formula; symmetry; case; method; result
MgMnSn; P4/nmm; -; r2SCAN+rVV10; "N(E) within ~0.4 eV of EF 0.438 states/eV per atom; spin polarization P close to the Fermi level -29.88 %; maximum local spin moment 4.037 μB"
RhCu2Al3; P4/mmm; Ge substituting for Al (next to 6 Al, 4 Cu and 4 Rh), 1 in 12; vdW-DF-cx; N(E) within ~0.4 eV of EF 0.341 states/eV per atom
Pd10ZnAg; C2/m; -; r²SCAN; "N(E) within ~0.4 eV of EF 1.215 states/eV per atom; GH 44.53 GPa; Hill Young's modulus EH 123.0 GPa; energy of mixing ΔE_mix (reference states: Pd5Zn and Pd5Ag, both in space group C2/m) -3.312 meV per atom; νH 0.381; longitudinal acoustic velocity (polycrystalline average) 4.497 km s⁻¹"
Sr2PdGe2; C2/m; -; r2SCAN+D3(BJ)-ATM; N(E) within ~0.4 eV of EF 0.496 states/eV per atom
NbMoCN; P-6m2; -; r2SCAN-L; N(E) within ~0.4 eV of EF 0.374 states/eV per atom
Y3CuAl3; P-1; Ge substituting for Al (next to 2 Al), 1 in 12; LDA; N(E) within ~0.4 eV of EF 0.856 states/eV per atom
TiPdGe; P-62m; substitutional hafnium impurity at the titanium site (HfTi), 16.7% Hf doping; r2SCAN+rVV10; N(E) within ~0.4 eV of EF 0.537 states/eV per atom
Mg2NbRh4In; P4/mmm; -; HISS; N(E) within ~0.4 eV of EF 0.206 states/eV per atom